Simulation summary

| crystal | symmetry | case | method | remark | result |
|---|---|---|---|---|---|
| ZnMg5Ge3O12 | P1 | - | DFT-r2SCAN | - | calculated density 3.544 g cm⁻³; average nearest-neighbor distance 1.807 angstrom; lattice constant a 8.807 angstrom; length of lattice vector b 8.816 angstrom; cell parameter along the c axis 8.817 angstrom; average bond length from Zn to its 4 closest atoms 1.965 angstrom |
| Nb9Pd25Au2 | C2 | far pair | r2SCAN+SOC | - | electronic density of states near the Fermi level (within about 0.4 eV) 0.496 states/eV per atom |
| Al3GaPAs3 | Pmm2 | Hg_Ga, 1 out of 4 | DFT-r2SCAN | doubtful | ΔE_sub 1.96 eV |
| VTiHf3N5 | R3m | Vac_V^{0}, 40 atoms per supercell | SG4 | - | electronic density of states near the Fermi level (within about 0.4 eV) 0.392 states/eV per atom |
| AlGaP2(0 0 1) surface | P2/m | film 6.5 angstroms in thickness | DFT (LDA) | doubtful: it includes the strain energy of another functional's geometry | E_surf 1.06 J m-2 |
| Zn2CdMg2O5 | Imm2 | - | evGW0@PBEsol | - | theoretical largest energy gap near the Fermi level 2.258 eV; theoretical E_gap (HOMO-LUMO) 2.258 eV |
| Hf2BN | Cmcm | (001) surface, 9.5 Å film | DFT-PBEsol | - | theoretical bandgap energy 0.00 eV |
| MgSe2 | Pnnm | Se_Mg^{0}, 24-site supercell, μ_Se at the Se-rich limit | PET-OMat-S (machine-learned potential) | - | ΔEf 1.54 eV |
| Zn2Cd4S5Te | P3m1 | V_S^{0} (site 2 of 5), 36-atom simulation cell, with respect to the elemental phases | DFT-r2SCAN | - | ΔEf 3.11 eV |
| Ag2SeO4 | Fddd | - | HISS | - | theoretical bandgap energy 3.31 eV |
| Cu4Pd5W | P4/mmm | - | r2SCAN+SOC | - | electronic density of states near the Fermi level (within about 0.4 eV) 0.674 states/eV per atom |
| Ca2SrTe3 | P-3m1 | Sb_Te (next to 3 Ca and 3 Sr), 1 out of 12 | r2SCAN+D3(BJ) | doubtful: it includes the strain energy of another functional's geometry | ΔE_sub 2.64 eV |
| AgLaCaSe3 | P2_1/m | - | DFT-r2SCAN | - | theoretical lowest direct band-gap energy E_dir 1.204 eV |
| Zr4CN3(1 1 0) surface | P4/mmm | film 6.9 angstroms in thickness | HSEsol | doubtful: it includes the strain energy of another functional's geometry | E_surf 1.72 J m-2 |
| CuZrSi2(1 0 0) surface | P4/nmm | film 3.7 angstroms in thickness | DFT-PBEsol | - | average nearest-neighbor distance 2.368 angstrom; slab thickness d between the centres of the outermost atoms 2.826 angstrom; minimum atomic pair distance r_min 2.226 angstrom |
| Ag2Sr2Ge | - | film, in (010) orientation,, with a thickness of about 12 Å, orientation given in the ordered crystal's own axes | DFT-r2SCAN | - | electronic density of states near the Fermi level (within about 0.2 eV) 0.417 states/eV per atom |